Simulation summary

- GeNb2O5 (P-1, no. 2): r²SCAN ΔH_f -2.47 eV/atom
- TaCrO4F3 (Cc, no. 9): r²SCAN ΔH_f -2.61 eV/atom
- LiCr5As6 (Pnnm): r²SCAN ΔH_f -0.41 eV/atom
- scandium iridium boride Sc6Ir2B (Immm, no. 71): r²SCAN ΔH_f -0.56 eV/atom
- nickel hafnium oxide Ni3HfO5 (Pc, no. 7): r2SCAN+U ΔH_f -2.08 eV/atom
- strontium manganese gallium germanide SrMn2GaGe (I4mm, no. 107): r²SCAN ΔH_f -0.42 eV/atom
- LiAlHO (P63/mmc): r2SCAN+rVV10 ΔH_f -1.41 eV/atom
- barium molybdenum oxide BaMo2O4 (P21212, no. 18): r2SCAN+U ΔH_f -2.29 eV/atom
- mercury fluoride HgF2 (Cmce, no. 64): r²SCAN ΔH_f -1.57 eV/atom; vs measured: HgF2 (Fm-3m): formation enthalpy -400 kJ/mol, or -1.38 eV/atom (298 K)
- Ti2SiN4 (Pmma): r²SCAN ΔH_f -1.48 eV/atom
- Ag4CdFe2SnO8 (P1): r²SCAN ΔH_f -0.96 eV/atom
- FeNi3 (P63/mmc): r²SCAN ΔH_f -0.11 eV/atom
- ytterbium mercury chloride YbHgCl2 (P-3m1, no. 164): HSEsol ΔH_f -1.80 eV/atom
- yttrium sulfide Y3S5 (P2, no. 3): r2SCAN+rVV10 ΔH_f -2.20 eV/atom
- manganese arsenide Mn4As3 (C2/m, no. 12): r²SCAN ΔH_f -0.41 eV/atom
- Ag2SbXeF11 (C2/c, no. 15): r2SCAN+rVV10 ΔH_f -1.68 eV/atom